Simulation summary

transition-state theory on ωB97M-V//r2SCAN+rVV10 predicts that the reaction O-SiH2Me* + O3 → O-SiHMe(OOOH)* (oxidant's insertion; following O-H* + SiH3Me → O-SiH2Me* + H2; the grafted Si is bonded to one O of the surface) on α-cristobalite SiO2(101) surface with a single-silanol density of 4.9 nm⁻² (surface cell area 1.63 nm²) (remark: not checked against measurements; one determinant describes ozone poorly) has a log10 of the surface reaction rate constant in s⁻¹, starting from the adsorbed state, at 300 °C of 6.4 and a log10 of the surface reaction rate constant in s⁻¹, starting from the adsorbed state, at 400 °C of 7.1.